First-principles data

| Compound | Case | Method | Remark | Ge 2p core-level shift relative to the mean binding energy inside defect-free Si0.5Ge0.5 [eV] | Ge 2p ΔBE (initial-state part, ref. mean BE inside Si0.5Ge0.5 without the defect) [eV] | Core-hole relaxation part of the Ge 2p chemical shift with respect to the mean line inside the defect-free Si0.5Ge0.5 [eV] |
|---|---|---|---|---|---|---|
| pseudomorphic Si0.5Ge0.5/Si(001) | Ge atom (bonded to 3 Si at 2.39 to 2.59 Å and 1 Ge at 2.51 Å; 2.1 Å from the defect's centre; 2.1 Å into the Si0.5Ge0.5 from the interface) at a Ge vacancy (charge -2; 0.7 Å into the Si0.5Ge0.5 from the interface) in a stack | PBEsol ΔSCF on HSE06 geometries | atoms' shifts narrowly missed their lab check; one small model of the interface | -0.69 | -0.60 | -0.09 |